SiO2(101) (α-cristobalite, 4.9 single silanols/nm²), band of the symmetric C-H stretch of CH2 bonded to C and Ru (2 modes per cell) at the reacting site after the step O-H* + Ru(EtCp)(dmpd) → O-Ru(dmpd)* + EtCpH (dmpd = 2,4-dimethylpentadienyl), 1.6 nm² cell; DFT-PBEsol (remark: not checked against measurements; the product may have lower forms; rough, from few k-points); IIR per cell (in-plane, x + y): 29 km/mol